Computed values

[GW (G0W0 from r²SCAN)] CdLiAgSiSe2S2 (P1, triclinic): median energy of the optical transitions = 7.013 eV
[HISS] rocksalt MgTe: median energy of the optical transitions = 5.352 eV
[r²SCAN] RhLiSe2 (P-3m1, trigonal): median energy of the optical transitions = 2.438 eV
[PBEsol+D3(BJ)] ordered Ga0.25Al0.75P (Pmm2, orthorhombic), neutral Al-on-Ga antisite, biaxial ε∥ = -0.75% in (100) ({110} in cubic indices), 32 atoms/cell: median energy of the optical transitions = 4.609 eV
[GW (G0W0 from r²SCAN)] LaCuS2 (R-3m): median energy of the optical transitions = 6.396 eV
[HSE06] Hg2Mg2BeSe3Te2 (Cm): median energy of the optical transitions = 5.378 eV
[r²SCAN] W2InScO8 (P-3m1, trigonal): median energy of the optical transitions = 7.231 eV
[SCAN0] SnCu2BeS4 (C2, monoclinic): median energy of the optical transitions = 7.165 eV
[v2-sregTM] CaMg2Al2N4 (Cm): median energy of the optical transitions = 6.845 eV
[r²SCAN] CuRb5O2Te (P4/mmm, tetragonal): median energy of the optical transitions = 5.787 eV
[PBEsol] ScAgO2 (C2/m, monoclinic): median energy of the optical transitions = 5.282 eV
[SCAN0] Al3RaBa2Si3H3 (R3, rhombohedral): median energy of the optical transitions = 4.309 eV
[PBE0] Cs3KH4S2Se2 (P1): median energy of the optical transitions = 9.617 eV
[r²SCAN] Zn2MgSe2S (Cm, monoclinic): median energy of the optical transitions = 6.377 eV
[SCAN] Ga2AgInS4 (I4/m, tetragonal): median energy of the optical transitions = 4.408 eV
[PBE0] Zn2MgSe2Te (Cm, monoclinic): median energy of the optical transitions = 6.842 eV
[GW (G0W0 from r²SCAN)] Cu2La2SO3 (R-3m, rhombohedral): median energy of the optical transitions = 6.668 eV
[HSE06+D3(BJ)] Ga4TeSeS2 (Cm, monoclinic): median energy of the optical transitions = 5.636 eV
[r²SCAN] WTl3O3F3 (R3, rhombohedral): median energy of the optical transitions = 6.904 eV
[r²SCAN+rVV10] CaH2 (Fm-3m): median energy of the optical transitions = 6.681 eV
[HSE06] Ba2Sr2SnS5 (Cm): median energy of the optical transitions = 5.557 eV
[HSE06] HfGeO4 (P4/nbm): median energy of the optical transitions = 11.42 eV
[TASK] delafossite AlAgO2 (R-3m, rhombohedral): median energy of the optical transitions = 6.095 eV
[HSE06] SnZn2Se3S (Cm, monoclinic): median energy of the optical transitions = 6.279 eV, energy of mixing from Zn2SnSe4 and Zn2SnS4 in the P-42m structure = 3.487 meV/atom
[TASK] ordered MgAs0.5Sb1.5 (Cmc2_1, orthorhombic): median energy of the optical transitions = 3.062 eV
[DD-PBE0] Sr3Al3SiGeNbO14 (P3): median energy of the optical transitions = 13.41 eV
[DD-RSH-CAM] Ag2ZnMgCs2S4 (C222, orthorhombic): median energy of the optical transitions = 7.930 eV
[r²SCAN+rVV10] Ca4H7F (P-43m): median energy of the optical transitions = 7.079 eV
[AK13] Mg3Cd2BeS3Te3 (Cm): median energy of the optical transitions = 6.774 eV
[PBEsol] benitoite-type BaSi4O9: median energy of the optical transitions = 12.18 eV
[r²SCAN] WInTl2O3F3 (R3, rhombohedral): median energy of the optical transitions = 6.344 eV
[r²SCAN] AlRaSiH (P3m1, trigonal): median energy of the optical transitions = 3.087 eV